Calculations on the (001) face of Zr$_5$Cu$_6$ intermetallic [Cmmm, orthorhombic] with r2SCAN meta-GGA yield a surface energy of 1.7 J/m².
Calculations on the trisodium antimonate (010) surface [P2/c, monoclinic] with r2SCAN meta-GGA yield a surface energy of 0.7 J/m².
Calculations on the (131) face of Y$_6$PtS$_5$ (yttrium platinum sulfide) [C2/m, monoclinic] with r2SCAN meta-GGA yield a surface energy of 0.8 J/m².
Calculations on the LaI$_2$Br (010) surface [Cmcm, orthorhombic] with r2SCAN+rVV10 yield a surface energy of 0.1 J/m².
With r2SCAN meta-GGA, we obtain for the (10-11) face of LuCo$_3$Be$_2$ intermetallic [P6/mmm, hexagonal] a surface energy of 2.4 J/m².
Calculations on the (10-10) face of Y$_2$Mg$_3$Zn$_3$ intermetallic [R3m, rhombohedral] with r2SCAN meta-GGA yield a surface energy of 1.2 J/m².
With r2SCAN meta-GGA, we obtain for the (10-1) face of CaSc$_2$Te$_4$ (calcium scandium telluride) [P2/m, monoclinic] (remark: may be polar) a surface energy of 0.5 J/m².
With r2SCAN+U, we obtain for the (0001) surface of PbNiF6 [R-3] a surface energy of 0.5 J/m².
Calculations on the (110) surface of PdAu7 [Fm-3m] with r2SCAN meta-GGA yield a surface energy of 1.1 J/m².
Calculations on the chalcopyrite copper gallium ditelluride (110) surface [I-42d, tetragonal] with r2SCAN+rVV10 yield a surface energy of 0.5 J/m².
With r2SCAN+rVV10, we obtain for the (110) face of V$_5$Cr intermetallic [Cmmm, orthorhombic] a surface energy of 3.0 J/m².
With r2SCAN meta-GGA, we obtain for the (11-1) surface of Be2Sn2As3P [C2] a surface energy of 0.9 J/m².